DFT results

monoclinic Na2TiSe2S [C2/c, monoclinic]; r²SCAN+rVV10; formation enthalpy -1.36 eV atom⁻¹